W in #223, bound vacancy–iodine pair, lowest-energy W site, thermal-equilibrium vacancies, p(I2) = 1 bar, no compound formed; RPBE on rescaled r2SCAN geometries (remark: not checked against measurements); log10 of the iodine solubility (atoms per host atom) at 100 °C: -75.2; log10 of the iodine solubility (atoms per host atom) at 400 °C: -43.8; log10 of the iodine solubility (atoms per host atom) at 800 °C: -29.2
NiAl in Pm-3m, interstitial I, I takes a site of Al and pushes that atom out, under 1 bar each of HI and H2, if no compound forms; RPBE on rescaled r2SCAN geometries (remark: not checked against measurements; the lowest interstitial has a host atom off its site, which may take a high barrier to reach; the small cell strains the interstitial, raising its energy); log10 of the iodine solubility (atoms per host atom) at 100 °C: -128.0; log10 of the iodine solubility (atoms per host atom) at 400 °C: -72.6; log10 of the iodine solubility (atoms per host atom) at 800 °C: -46.8
RhAl in #221, point defect I_i, P_HI = P_H2 = 1 bar, solid solution only, compounds not considered; PBEsol on rescaled r2SCAN geometries (remark: not checked against measurements; the small cell strains the interstitial, raising its energy); log10 of the iodine solubility (atoms per host atom) at 100 °C: -162.3; log10 of the iodine solubility (atoms per host atom) at 400 °C: -92.2; log10 of the iodine solubility (atoms per host atom) at 800 °C: -59.6
HfN in #225, point defect I_i, I on the N site with the host atom pushed off it, p(HI) = p(H2) = 1 bar, assuming no compound formation; r2SCAN+rVV10 on rescaled r2SCAN geometries (remark: not checked against measurements; the lowest interstitial has a host atom off its site, which may take a high barrier to reach; the small cell strains the interstitial, raising its energy); log10 of the iodine solubility (atoms per host atom) at 100 °C: -197.3; log10 of the iodine solubility (atoms per host atom) at 400 °C: -111.5; log10 of the iodine solubility (atoms per host atom) at 800 °C: -71.7
Al in #225, bound vacancy–iodine pair, vacancies in thermal equilibrium, I2 partial pressure of 1 bar, neglecting compound formation; r2SCAN+rVV10 on rescaled r2SCAN geometries (remark: not checked against measurements); log10 of the iodine solubility (atoms per host atom) at 100 °C: -45.6; log10 of the iodine solubility (atoms per host atom) at 400 °C: -27.3; log10 of the iodine solubility (atoms per host atom) at 800 °C: -18.7
TiAl3 in #139, point defect I_i, I on the Al site with the host atom pushed off it, p(HI) = p(H2) = 1 bar, assuming no compound formation; RPBE on rescaled r2SCAN geometries (remark: not checked against measurements; the lowest interstitial has a host atom off its site, which may take a high barrier to reach; a lower, broken-up form of the interstitial isn't counted); log10 of the iodine solubility (atoms per host atom) at 100 °C: -76.4; log10 of the iodine solubility (atoms per host atom) at 400 °C: -44.7; log10 of the iodine solubility (atoms per host atom) at 800 °C: -29.9